Simulation summary

crystal  space group  system  theory  result  experiment
CrSBr  -  sheet  HSE06  magnetic moment 1.00 μ_B/atom  -
(110) rock-salt PbTe surface  -  film 6.9 angstroms in thickness  vdW-DF2  E_vac − E_F 4.54 eV  PbTe (cubic, Fm-3m): work function = 5 eV (298 K)
MoB4  Immm  -  PBEsol  formation energy from the elements -0.21 eV atom⁻¹  -
(11-20) InBNP surface  R3m  film 8.5 angstroms in thickness  PBE  nearest-neighbor distance averaged over all atoms 1.774 angstrom; distance between the top and bottom atomic planes of the slab 6.893 angstrom; minimum interatomic distance 1.402 angstrom  -